## Si (silicon) (space group Fd-3m), cleavage fracture on a (111) plane decorated with Al_Si substitutional defects, Al coverage 1.95 atoms nm⁻² or 1 per 4 primitive 1×1 cells, no net cell charge, cleavage through a 2.36 Å interlayer gap
PBEsol on rescaled r2SCAN geometries results
remark: not checked against measurements; may be of another magnetic state; may depend on the slab's thickness; less certain, as the guest may lift the face's reconstruction
E_seg per Al atom (bulk → relaxed cleavage surface, negative values weaken cohesion): -0.72 eV
relative change in relaxed cleavage energy compared with the pristine crystal: -8.0 %
relaxed W_sep (total for the two surfaces): 2.61 J/m²